Calculated properties

At the r2SCAN+rVV10 level, a hexagonal C(0001)/orthorhombic SrH2(001) junction (remark: this method failed a lab check: work of separation) shows a work of separation per unit area of 0.318 J/m².